[r2SCAN+D3(BJ)-ATM] Mg₂SSe (space group I4̄2d, tetragonal): mean clamped-ion dielectric constant = 4.015, zero-frequency electronic refractive index (directional average) = 2.004, double refraction (n_e − n_o) = 0.001
[r2SCAN meta-GGA] Cs2Sb2OTe3 (space group P1) (remark: doubtful: differences from other cells or methods may come from unequal k-meshes, smearings or other settings): mean clamped-ion dielectric constant = 6.058
[DFT (PBEsol)] Au₂TlBiCl₆ (space group R3̄, rhombohedral): mean clamped-ion dielectric constant = 4.652, zero-frequency electronic refractive index (directional average) = 2.157
[r2SCAN+D3(BJ)-ATM] KRb₃BeP₂ (space group R3m, rhombohedral): mean clamped-ion dielectric constant = 4.045, zero-frequency electronic refractive index (directional average) = 2.011
[DFT (PBEsol)] Au3VS3Se (space group R3m) (remark: doubtful): mean clamped-ion dielectric constant = 9.447, zero-frequency electronic refractive index (directional average) = 3.074
[HLE16] Ga₅P₃As₂ (space group C2, monoclinic): mean clamped-ion dielectric constant = 9.141, zero-frequency electronic refractive index (directional average) = 3.023
[r2SCAN meta-GGA] Tl₃VSe₂S₂ (space group Fmm2, orthorhombic): mean clamped-ion dielectric constant = 7.679, zero-frequency electronic refractive index (directional average) = 2.771
[DFT-LDA] NaBaSeF (space group P4/nmm, tetragonal): mean clamped-ion dielectric constant = 4.188, zero-frequency electronic refractive index (directional average) = 2.047